DFT results

## Rh2Al2Sn (P-3m1)
PBEsol+DMFT results
largest lasting magnetic moment of any d shell in the paramagnetic regime: 0.042 μ_B
largest instantaneous d-shell magnetic moment: 1.107 μ_B
mass enhancement m*/m: 1.050

## ZrPdSi (P-62m)
PBEsol+DMFT results
largest lasting magnetic moment of any d shell in the paramagnetic regime: 0.006 μ_B
largest instantaneous d-shell magnetic moment: 0.793 μ_B
mass enhancement m*/m: 1.009